DFT results

Formula & Space group & System & Theory & Refractive index at 1064 nm (for photon energies below the direct gap) & Double refraction at 1064 nm (if that is longer than the direct-gap wavelength) \\
\hline
monoclinic ordered Hg0.5Zn0.5As2 & Pc, #7 & gap: own, wavelength: 1064, thickness: 500 & r2SCAN with independent particles and HSEsol's gap, at 1064 nm & 3.67 & 0.095 \\